We ran r2SCAN on HSE06 geometries on the In–vacancy pair (InSi–VSi) in Si (charge -2, spin 1/2, about C2h symmetry, nucleus: Si with 3 Si at 2.34 to 2.38 Å and 1 In at 2.81 Å, 3.76 Å from the atom with the most spin, mean of 2 alike) and found that its net spin within the atom's Voronoi cell is -0.007 electrons.